| Formula | Symmetry | Theory | Result |
|---|---|---|---|
| Hf3Ni4Si2 | P-62m | r2SCAN | Bader partial charge averaged over Hf sites 1.61 e; Bader partial charge averaged over Ni sites -0.63 e; Bader partial charge averaged over Si sites -1.17 e |
| Ag1 Pd1 Y2 | P4/mmm | r2SCAN | Bader partial charge averaged over Y sites 1.62 e; Bader partial charge averaged over Pd sites -1.79 e; Bader partial charge averaged over Ag sites -1.46 e |
| Cu3 Ge1 | Pm-3m | r2SCAN | Bader partial charge averaged over Cu sites 0.04 e; Bader partial charge averaged over Ge sites -0.11 e |
| Au2 La5 | C2/c | r2SCAN | Bader partial charge averaged over La sites 0.86 e; Bader partial charge averaged over Au sites -2.16 e |
| K2 Sn4 Sr1 | C2/c | r2SCAN | Bader partial charge averaged over K sites 0.73 e; Bader partial charge averaged over Sr sites 1.42 e; Bader partial charge averaged over Sn sites -0.72 e |
| Bi1 Cl6 K2 Na1 | P21/c | r²SCAN+rVV10 | Bader partial charge averaged over K sites 0.87 e; Bader partial charge averaged over Na sites 0.88 e; Bader partial charge averaged over Bi sites 1.76 e; Bader partial charge averaged over Cl sites -0.73 e |
| Cs2 F6 Rb1 Sn1 | R-3m | r2SCAN | Bader partial charge averaged over Cs sites 0.92 e; Bader partial charge averaged over Rb sites 0.90 e; Bader partial charge averaged over Sn sites 2.22 e; Bader partial charge averaged over F sites -0.82 e |
| Ca1 Hf1 O3 | I4/mcm | r2SCAN | Bader partial charge averaged over Ca sites 1.63 e; Bader partial charge averaged over Hf sites 2.69 e; Bader partial charge averaged over O sites -1.44 e |
| Ba2ReO5(OH) | Cm | r2SCAN | Bader partial charge averaged over Ba sites 1.65 e; Bader partial charge averaged over Re sites 3.03 e; Bader partial charge averaged over O sites -1.15 e; Bader partial charge averaged over H sites 0.58 e |
| Eu2Be2GeO7 | P-421m | r2SCAN | Bader partial charge averaged over Eu sites 2.14 e; Bader partial charge averaged over Be sites 1.75 e; Bader partial charge averaged over Ge sites 2.48 e; Bader partial charge averaged over O sites -1.47 e |
| Fe2 Mo1 Ni9 | P4/mmm | r2SCAN | Bader partial charge averaged over Mo sites 0.76 e; Bader partial charge averaged over Fe sites 0.53 e; Bader partial charge averaged over Ni sites -0.20 e |
| As1 Gd1 O3 | P21/c | r2SCAN | Bader partial charge averaged over Gd sites 2.23 e; Bader partial charge averaged over As sites 1.72 e; Bader partial charge averaged over O sites -1.32 e |